DFT-PBEsol run on SrTi2Pt2 [I4/mmm], on the lattice of SrZr2Pt2 finished: ρ(300 K) = 26.4 μΩ-cm
DFT (r2SCAN) run on MoPt3 [I4/mmm] finished: D(E) averaged from about 0.2 eV below to about 0.2 eV above EF = 0.718 states/eV per atom, average Fermi velocity = 4.584 10⁵ m/s
r2SCAN+D4 run on AlBGa2P4 [Amm2], -3% strain applied along the [010] axis finished: E_strained − E_unstrained = 9.540 meV atom⁻¹, uniaxial tensile stress (negative in compression) = -5.756 GPa
hybrid DFT (HSE06) run on InNSr [P4/nmm] finished: formation enthalpy = -0.42 eV atom⁻¹
DFT (LDA) run on AgAuHf8Rh2 [I4/mmm], (110) biaxial strain, ε∥ = -3%, ε⊥ = 0 finished: D(E) averaged from about 0.4 eV below to about 0.4 eV above EF = 0.590 states/eV per atom
DFT (r2SCAN) run on As2In5NP2 [R3m], (0001) biaxial strain, ε∥ = -2.4%, ε⊥ = 0 (remark: without LO-TO splitting) finished: highest optical phonon frequency at Γ = 524 cm^-1
DFT (r2SCAN) run on nickel tungsten oxide [P-1] (remark: not the ground state) finished: softest optical mode frequency at q = 0 (negative if unstable) = 96.28 cm^-1
DFT-PBEsol run on RbKPdBr4 [Pmmm], +1.12% shear strain between [001] and [100] (remark: doubtful) finished: static dielectric constant = 5.6
DFT-PBEsol run on Cu3Ga2Ir4 [P-3m1] finished: V/N = 13.1 Å3/atom
DD-r2SCANH run on Cd2MgTe4Zn [Cm], (010) plane strained biaxially by +3% finished: calculated band gap = 1.97 eV
DFT (r2SCAN) run on MoRu2W [Pmmm] finished: bulk modulus K = 311 GPa
DFT (LDA) run on O3SbY [R3m] finished: calculated direct band gap = 3.687 eV